DFT results

Task: estimate the r²SCAN result for GeMn₃Nb₃SiZn (No. 174).
Answer: ΔH<sub>f</sub> -0.37 eV/atom

Q: What does r²SCAN give for Cu<sub>2</sub>ZrO<sub>5</sub> (P2<sub>1</sub>/c)?
A: The ΔH<sub>f</sub> is -1.70 eV/atom.

Task: estimate the r²SCAN+U result for CaBiFeO<sub>4</sub> (Pbca).
Answer: ΔH<sub>f</sub> -2.07 eV/atom

Task: estimate the r²SCAN result for AlMo<sub>3</sub>N<sub>5</sub> (P2/c).
Answer: ΔH<sub>f</sub> -0.78 eV/atom

Task: estimate the r²SCAN result for Fe<sub>3</sub>Ge (I4/mmm).
Answer: ΔH<sub>f</sub> -0.03 eV/atom

Task: estimate the r²SCAN+rVV10 result for RbKAg<sub>4</sub>Te<sub>3</sub> (C2/m).
Answer: ΔH<sub>f</sub> -0.54 eV/atom

Task: estimate the r²SCAN+rVV10 result for Nb<sub>4</sub>P<sub>3</sub>N (R-3m).
Answer: ΔH<sub>f</sub> -1.01 eV/atom

Task: estimate the r²SCAN result for Mn<sub>2</sub>Nb<sub>20</sub>O<sub>17</sub> (I4/mmm).
Answer: ΔH<sub>f</sub> -1.89 eV/atom

Task: estimate the r²SCAN result for Sr<sub>7</sub>Bi<sub>8</sub>Ru<sub>6</sub>O<sub>42</sub> (P3).
Answer: ΔH<sub>f</sub> -1.56 eV/atom

Task: estimate the r²SCAN+U result for Ti<sub>2</sub>VO<sub>6</sub> (P2<sub>1</sub>).
Answer: ΔH<sub>f</sub> -3.01 eV/atom

Task: estimate the HSEsol result for Cs3Sm7Te12 (Pmn21).
Answer: ΔH<sub>f</sub> -1.67 eV/atom

Task: estimate the r²SCAN result for Sc<sub>2</sub>Re (I4/mmm).
Answer: ΔH<sub>f</sub> -0.05 eV/atom

Q: What does r²SCAN+rVV10 give for Ti2VMoTe5 (P21/m)?
A: The ΔH<sub>f</sub> is -0.62 eV/atom.

Q: What does r²SCAN give for ScIn3O3 (P1)?
A: The ΔH<sub>f</sub> is -1.99 eV/atom.

Q: What does HSE give for Ni<sub>3</sub>CoO<sub>4</sub> (R-3m)?
A: The ΔH<sub>f</sub> is -1.47 eV/atom.

Task: estimate the r²SCAN result for Sc<sub>2</sub>ZrO<sub>5</sub> (P-1).
Answer: ΔH<sub>f</sub> -3.75 eV/atom